DFT results

formula  system  theory  remark  bond length O-H [Å]  bond length O-Hf [Å]  hydrogen-bond length from H to its acceptor (accepted from O) [Å]  height above the adsorbate-free surface's top heavy atom [Å]
(101) face of alpha-cristobalite SiO$_{2}$ carrying 4.9 hydroxyls per square nanometre as single silanols  O atom (in Cl3H2Hf2O3; bonded to H and Hf; accepting an H bond from O) of the adsorbed product of the step Hf-O-H* + HfCl4 → Hf-O-HfCl3* + HCl (earlier: HfCl4 binds at O-H and loses Cl as HCl, then H2O replaces the grafted group's Cl with OH, releasing HCl (three times)), coverage = 0.61/nm2  r²SCAN+rVV10  the product may have lower forms  0.96  1.96  1.90  1.7